DFT results

Ir2CuZn4 (Cmmm)
functional: BLYP
N(E) within ~0.2 eV of EF: 0.240 states/eV per atom

B2NP (Pmn2_1, No. 31)
functional: AM05
calculated minimum vertical band gap: 0.717 eV

KI2 (R-3m, No. 166)
functional: r2SCAN+D3(BJ)-ATM
frequency of the lowest Γ-point optical mode (negative values denote imaginary frequencies): 21.82 cm-1
mean clamped-ion dielectric constant: 4.260
direction-averaged n(0): 2.064

Mg3BN3 (P4/mmm, No. 123), +3% biaxial strain in the (001) plane, other dimensions held
functional: hybrid DFT (HSE06)
remark: without LO-TO splitting
highest optical phonon frequency at Γ: 1763 cm-1